Calculated properties

Compound; Symmetry; Theory; Electronic permittivity; Ionic permittivity; Refractive index; Birefringence; Reflectance below the gap; Electronic polarisability [Å³ per formula unit]
Cu1 Ga1 I4; I-4; r²SCAN and r²SCAN+rVV10; 4.87; 1.31; 2.21; 0.105; 0.141; 28.4